DFT results

MnRh (space group Pm-3m) | r²SCAN | density: 9.465 g/cm³ | mean nearest-neighbour (NN) spacing: 2.620 Å | cell parameter a: 3.025 Å | mean distance d<sub>avg</sub> of the 8 nearest atoms from the Mn site: 2.620 Å [measured: a = 3.044 Å (β, CsCl type)]
Cu12Ga3Ge (space group Fmm2), +0.5% biaxial strain in the (100) plane | PBEsol | atomic volume: 12 Å³ per atom
lanthanum disilicate (La<sub>2</sub>Si<sub>2</sub>O<sub>7</sub>) (space group C2/m) | HSE06 | formation energy from the elements: -3.3 eV per atom
Y<sub>2</sub>Pt<sub>2</sub>In (space group P4/mbm) | r²SCAN | atomic volume: 22 Å³ per atom
SrTaAsO<sub>6</sub> (space group P312) | PBEsol | lowest ω<sub>opt</sub>(Γ) (< 0 if imaginary): 77.45 1/cm
NaPbLaBr<sub>6</sub> (space group P3) | HSE03 | calculated smallest valence-to-conduction band gap at the same k-point: 4.387 eV
YbGa<sub>2</sub>P<sub>2</sub> (space group P-3m1) | PBEsol | average DOS within approximately ±0.2 eV of the Fermi level: 0.367 states/eV per atom
Pd<sub>4</sub>AuCuSn<sub>4</sub> (space group Pm), +3.6% uniaxial strain along [010] | PET-OMat-S (machine-learned potential) | atomic volume: 20 Å³ per atom
Fe<sub>3</sub>CoPtNi<sub>7</sub> (space group Pmmm) | AM05 | average DOS within approximately ±0.4 eV of the Fermi level: 0.902 states/eV per atom | spin polarization near the Fermi level: -58.29 % | maximum atom-resolved spin moment: 2.871 μB
Zn<sub>6</sub>SnSSe<sub>6</sub> (space group R3m) | HSE06 | calculated bandgap energy: 1.7 eV
FrNa<sub>2</sub>LiCu<sub>2</sub>P<sub>2</sub> (space group C2/m) | PBEsol | optical transition energy (median): 2.722 eV
Cu<sub>6</sub>InO<sub>8</sub> (space group Fm-3m) | r²SCAN (remark: doubtful: two programs disagree under PBEsol) | formation energy from the elements: -0.9 eV per atom
Ni<sub>5</sub>InP (space group P4/mmm) | SevenNet-l3i5 (machine-learned potential) (remark: without LO-TO splitting) | ω<sub>max</sub>(Γ): 346 1/cm
Cs<sub>2</sub>Ca<sub>2</sub>H<sub>2</sub>Cl<sub>3</sub>F (space group C2/m) | HSE06 | atomic volume: 26 Å³ per atom
MgZnO2 (space group C2/m) | HSE06 | calculated bandgap energy: 3.9 eV [measured: Mg0.5Zn0.5O (alloy): band gap = 4.5 eV (film, metastable solid solution)]
Ag<sub>3</sub>SO<sub>4</sub>F (space group P-43m), -1.2% biaxial strain in the (001) plane | HSE06 | calculated bandgap energy: 2.6 eV